| compound | symmetry | theory | mean atomic volume [A^3/atom] |
|---|---|---|---|
| LuCuSn2 | P4/nmm | PET-OMAD-S (machine-learned potential) | 21 |
| Al3B3N4As2 | Amm2 | rev-vdW-DF2 | 14 |
| MoNiSb2 | P63/mmc, No. 194 | HSE06 | 18 |
| AuCuMg3Y2 | Amm2, No. 38 | HSE12s | 23 |